First-principles data

formula	space group	case	method	remark	result
hexagonal La₂O₃	-	Cr substituting for La	DFT (r2SCAN)	-	number of unpaired electrons (q = +3) 0.0; number of unpaired electrons (q = +2) 1; number of unpaired electrons (q = +1) 2; number of unpaired electrons (q = 0) 3; number of unpaired electrons (q = -1) 4; number of unpaired electrons (q = -2) 5
P4mm BaTiO₃(001) ferroelectric capacitor with RuO₂-terminated SrRuO₃(001) top and bottom electrodes in short circuit	-	17 cation planes thick, ending in BaO, cubic perovskite SrRuO3 strained to fit the film, abrupt single-domain model, with La in place of all the outermost cations at its top interface, polarized away from the top interface, at the interface that the polarization points toward	r2SCAN+rVV10	not checked against measurements	areal density of Ba(film)–Ru(electrode) contacts 25.4 per nm²; shortest Ba(film)–Ru(electrode) distance 3.41 Å; average Ba–Ru contact length (Ba in the film, Ru in the electrode) 3.41 Å; areal density of Ba(film)–Sr(electrode) contacts 6.4 per nm²; shortest Ba(film)–Sr(electrode) distance 3.91 Å; average Ba–Sr contact length (Ba in the film, Sr in the electrode) 3.91 Å
Mg in place of Si in the a-SiO₂ stack between Mo(110) electrodes, with an added 1.8 O/nm²	-	3.2 Å from the electrode's outer plane at interface 1, in the amorphous SiO2, at a site bonded to 4 O, 8.9×10¹³ per cm²	hybrid DFT (HSE06)	one site in one model; includes another atom's leaving its site; includes a wider rearrangement of the stack; a hybrid's energy for a metal is a doubtful reference; not checked against measurements	formation energy at the electrode's Fermi level (against hcp Mg and Si) -2.32 eV
a-Al₂O₃/β-Ga₂O₃(-201)	-	Ga atom (bonded to 4 O at 1.77 to 2.08 Å; 5.0 Å from the defect's centre; 0.2 Å into the β-Ga2O3 from the interface) at an O vacancy with added H (charge +3; 4.6 Å into the β-Ga2O3 from the interface) in a stack	r2SCAN ΔSCF on HSE06 geometries	atoms' shifts narrowly missed their lab check; one small model of the interface; the glass has partly ordered; includes a wider rearrangement of the stack; atoms move off their sites; the passivant doesn't stay bonded at the defect	core-level Ga 2p binding-energy shift (relative to the mean line inside the β-Ga2O3 without the defect) 1.06 eV
trigonal SiO₂	P3₁21	α-quartz structure, in shear on (01-11) along [-12-1-3], other stresses relaxed	RPBE	not checked against measurements; another distortion may set in much earlier; the indices depend on the axes' setting, which may be turned 180° about c from the usual one; the crystal gives way abruptly	engineering shear strain γ_m corresponding to the stress maximum 33.2 %
+2 charged peroxide defect (self-trapped holes) in amorphous indium gallium zinc oxide (In:Ga:Zn = 2:1:2)	-	on atoms within a few Å of an O site at the top of the valence band, originally bonded to In at 2.06 Å, In at 2.08 Å, Zn at 2.09 Å, Zn at 2.20 Å	HSE06 (relaxed in HSE06)	a learned potential made the glass; not checked against measurements, and a related check on crystals missed; one site in one model; a lower form of another sort isn't counted	U_eff -0.31 eV
TiSi2	Cmcm	stoichiometric crystal	RPBE + transition-state theory with r2SCAN vibrations	the same calculation in r2SCAN missed its lab check on diffusion in compounds; leaves out a mechanism that could be faster; a lower path may exist	activation energy for net-transport (non-tracer) diffusion of whole formula units along the c axis at 300 °C 3.80 eV; log10 of the mass-transport (not tracer) diffusion coefficient of whole formula units in cm²/s at 100 °C along the c axis -50.1; log10 of the mass-transport (not tracer) diffusion coefficient of whole formula units in cm²/s at 300 °C along the c axis -32.2; log10 of the mass-transport (not tracer) diffusion coefficient of whole formula units in cm²/s at 400 °C along the c axis -27.2
W substituting for Si at the Σ11 (113)[1-10] symmetric tilt grain boundary in fluorite CoSi2	-	1.07 solute atoms per nm²	RPBE	not checked against measurements	segregation energy relative to the equivalent site in bulk CoSi₂ (negative if bound), most stable site -0.22 eV
interstitial La atom in organosilicate glass (SiCOH) with 25% CH₂ bridges	-	charge +2, mean over cells' lowest sites	DFT (r2SCAN)	this method missed its lab check; the glass is a bond-switching model	nearest-neighbor distance of La 2.52 Å
Ru(tmm)(CO)3 adsorbed on Al-terminated RuAl(100) precovered with 14.9 Al per nm²	-	1.61 nm² cell, tmm: trimethylenemethane	r2SCAN+rVV10//rev-vdW-DF2	the same calculation in rev-vdW-DF2 missed its lab check on clean surfaces; the surface itself rearranges; an adsorbed state may be short-lived; the layer is metastable; it binds differently on the clean surface	adsorption energy penalty vs. the clean surface (positive = weaker binding) -0.49 eV
cubic CsHgBr₃	Pm-3m	r2SCAN structure	DFT-PBEsol	without dispersion, so weakly bound layers or chains may lie too far apart	Fermi velocity averaged over the Fermi surface 5.20 ×10⁵ m/s
gas-phase ion-pair process e + SnCl₃(NiPr₂) → SnCl₂(NiPr₂)⁺ + Cl⁻ + e with the cation as an ion–neutral complex	-	-	r2SCAN-D4//ωB97X-D3(BJ)	not checked against measurements	thermochemical threshold at 0 K 5.41 eV
β-ZrF₄ (100) surface	-	ligand transfer F* + Hhfac → hfac* + HF, which hands hfac to a top Zr atom (originally bonded to 6 F), 1.54 nm² cell	r2SCAN+rVV10	-	ZPE(TS) − ZPE(adsorbed state) -0.09 eV; zero-point correction to the apparent activation barrier, measured from the separated reactants -0.07 eV; ZPE correction to the adsorption energy before reaction 0.02 eV; difference in zero-point vibrational energy between the separated products and the separated reactants -0.09 eV
V + Bi system (two neutral atoms in free space)	-	lowest electronic state found, head-on collision, by centre-of-mass energy	scalar-relativistic CCSD(T)	not checked against measurements	minimum interatomic separation R_min in a collision at 1000 eV 0.657 Å; minimum interatomic separation R_min in a collision at 3000 eV 0.471 Å
cubic TiC	Fm-3m	Si in solid solution, rich limits set by the pure elements or spontaneous vacancies, ignoring other compounds	RPBE on r2SCAN geometries	not checked against measurements	equilibrium activation energy for diffusion by the interstitial mechanism, relative to its most stable site (Ti-rich limit) 4.92 eV; equilibrium activation energy for diffusion by the interstitial mechanism, relative to its most stable site (C-rich limit) 5.17 eV
a-In–Ga–Zn–O with cation ratio In:Ga:Zn = 10:1:1	-	In atom (bonded to 5 O; 3.42 Å from the defect) at an O vacancy (charge +2; the missing O was bonded to 3 In; nearest metals In at 1.7 Å, In at 2.3 Å, In at 2.4 Å, In at 3.1 Å and In at 3.3 Å)	HSE06 on r2SCAN geometries	such values missed their lab check, which had only other elements; a learned potential made the glass; includes a lasting rearrangement of the glass	¹¹⁵In nuclear quadrupole coupling constant (C_Q) 139 MHz
reduced-density amorphous InGaZnO₄ (ρ = 5.53 g cm⁻³)	-	O atom (bonded to 1 In, 1 Ga and 1 Zn; to 2 In, 1 Ga and 1 Zn without the defect; 2.40 Å from the defect) at an O vacancy holding one H (charge -1; as H on metal; the missing O was bonded to 1 In and 2 Zn; nearest metals Zn at 1.2 Å, In at 1.9 Å, Zn at 2.1 Å, Ga at 3.1 Å and Zn at 3.7 Å)	HSE06 on r2SCAN geometries	such values missed their lab check; a learned potential made the glass; metals trap two of the electrons, and in HSE06 such forms are almost never as stable as charge +1; includes a lasting rearrangement of the glass	¹⁷O quadrupole coupling constant (C_Q) 4.73 MHz
clean Si(100) (p(2×2), buckled dimers)	-	one impact of a neutral 50 eV Ar atom, incident along the normal, aimed at a point 0.1 Å from the highest Si atom, on a line that passes 0.10 Å from Si at the top and 1.82 Å from Si 1.4 Å below the top, slab at 0 K	RPBE on r2SCAN geometries	not checked against measurements; a longer run might end differently; one trajectory, not a mean	total-energy difference, final state (relaxed slab, departed species at rest) minus initial state (undisturbed slab, free projectile) 4.74 eV
gas-phase reaction HCl + Si(OH)3(Si(OH)3) → SiH(OH)3 + SiCl(OH)3	-	second reactant: a molecular model of an oxygen vacancy, which is an Si-Si bond; surface modeled: silica	r2SCAN-D4//ωB97X-D3(BJ)	not checked against measurements	activation enthalpy ΔH‡ at 298 K for the singlet pathway from isolated reactants 46.0 kJ mol⁻¹
a shorted capacitor of tetragonal (P42/nmc) ZrO2 (100) between Ti-ended TiN(111) electrodes	-	8 cation planes thick, clamped to the polar phase's lattice, pseudocubic indices, fourfold axis in the plane along the polar phase's long axis, rock-salt TiN strained to fit the film, abrupt single-domain model	PBEsol with a finer k-mesh on r2SCAN+rVV10 geometries	not checked against measurements	relative energy (same capacitor with a polar film = 0) 5 meV per formula unit
polar o-phase (Pca21) HfO₂ (011) film with 8 layers of metal ions and vacuum on both sides	-	polar axis c, 1×2 cell, with 1 × (OH⁻ added on the positive face and H⁺ added on the negative face) per 74 Å² cell	r2SCAN+rVV10	not checked against measurements; includes the effect of the field from its faces' net charge	surface excess energy per unit area relative to the parent crystal and gaseous H₂O at 0 K, averaged over both sides 1.786 J m⁻²; formation energy relative to monoclinic P21/c bulk and gas-phase H₂O at 0 K 562.2 meV per cation
LiAg2Al	Fm-3m	(001) top surface, current along [110], single crystal with fully diffuse surfaces	r2SCAN + a Boltzmann size-effect model	not checked against measurements; its bulk resistivity comes from a calculation that missed its lab check	resistivity at 295 K for a film thickness of 5 nm 12.9 μΩ·cm; resistivity at 295 K for a film thickness of 10 nm 9.13 μΩ·cm; resistivity at 295 K for a film thickness of 20 nm 6.98 μΩ·cm
CHNH(ads) → CNH(ads) + H(ads) on TiSi(210) (Si termination, b < c < a setting)	-	-	harmonic transition-state theory on optB88-vdW//rev-vdW-DF2	the same calculation in rev-vdW-DF2 missed its lab check on barriers	log10(k_1/s⁻¹), forward step, T = 200 °C 5.7; log10(k_1/s⁻¹), forward step, T = 300 °C 7.2; log10(k_1/s⁻¹), forward step, T = 400 °C 8.2; log10 k_b (s⁻¹ per site, unit coverages) at 300 °C 9.8
amorphous Al₂O₃ with 7.2 OH per 100 Å² of surface	-	reaction Mo(CO)6 → Mo(CO)5* + CO at a full inhibitor layer of aniline (bound by aniline + OH* → C6H6N* + H2O; 4.5 per nm²), 1.11 nm² cell	rev-vdW-DF2//r2SCAN+rVV10	not checked against measurements; from a constrained structure, not a true saddle; one patch of a glass that a learned potential made; the slab has a lower form	apparent barrier (transition state vs. separated reactants) 7.54 eV; activation barrier relative to the adsorbed state 7.82 eV